crystal  method  remark  transition-state electronic energy relative to the separated reactants (singlet path) [kJ/mol]
the gas-phase ligand exchange Ga(C2H5)3 + Ga(CH3)3 → Ga(C2H5)2(CH3) + Ga(C2H5)(CH3)2  r2SCAN-D4 on a saddle from the learned potential OrbMol-v2  not checked against measurements; DFT didn't confirm this saddle  -53.0